Calculated properties

## substrate-free Hf₀.₅Zr₀.₅O₂ film with a thickness of 8 cation layers, cut parallel to the (101) plane of the polar Pca21 crystal, polar axis c, Hf and Zr in alternate planes, at -1.5% biaxial strain, bare, faces named by its polarization as cut
r2SCAN+rVV10 results
remark: this method missed its lab check; the film left that phase as it relaxed, and what it became depends on the search
interlayer relaxation between cation layers 1 and 2 relative to the bulk (numbered from the positive polar surface): -14.4 %
interlayer relaxation between cation layers 2 and 3 relative to the bulk (numbered from the positive polar surface): 8.0 %
interlayer relaxation between cation layers 3 and 4 relative to the bulk (numbered from the positive polar surface): 5.2 %
interlayer relaxation between cation layers 4 and 5 relative to the bulk (numbered from the positive polar surface): -1.4 %
interlayer relaxation between cation layers 5 and 6 relative to the bulk (numbered from the positive polar surface): 1.8 %
interlayer relaxation between cation layers 6 and 7 relative to the bulk (numbered from the positive polar surface): 12.5 %

## substrate-free HfO₂ film with a thickness of 6 cation layers, cut parallel to the (100) plane of the polar Pca21 crystal, unpassivated surfaces, 1×2 lateral cell, c as the polar axis
r2SCAN+rVV10 results
remark: this method missed its lab check
Δd_1,2/d_bulk (cation layers counted from the surface, average of both surfaces): 1.3 %
Δd_2,3/d_bulk (cation layers counted from the surface, average of both surfaces): 0.9 %
Δd_3,4/d_bulk (cation layers counted from the surface, average of both surfaces): 0.6 %

## substrate-free ZrO₂ film with a thickness of 8 cation layers, cut parallel to the (110) plane of the polar Pca21 crystal, unpassivated surfaces, 2×1 lateral cell, c as the polar axis
r2SCAN+rVV10 results
remark: this method missed its lab check
Δd_1,2/d_bulk (cation layers counted from the surface, average of both surfaces): -17.3 %
Δd_2,3/d_bulk (cation layers counted from the surface, average of both surfaces): 8.0 %
Δd_3,4/d_bulk (cation layers counted from the surface, average of both surfaces): -5.7 %
Δd_4,5/d_bulk (cation layers counted from the surface, average of both surfaces): 3.5 %